Computed values

According to r²SCAN+rVV10, zinc blende ZnS with Cd on 41.7% of the cation sites (stress-free, one quasi-random Zn28Cd20S48 cell) (remark: not checked against measurements) has an energy above the wurtzite phase of -6.3 meV per formula unit.